With rev-vdW-DF2, we obtain for CH3CCH on Mo/N-terminated β-Mo2N(001) (remark: this method missed its lab check on binding energies) a ΔG_ads (harmonic approximation, 200 °C, 10 Pa) of -1.50 eV, a ΔG_ads (harmonic approximation, 300 °C, 10 Pa) of -1.22 eV and a ΔG_ads (harmonic approximation, 400 °C, 10 Pa) of -0.94 eV.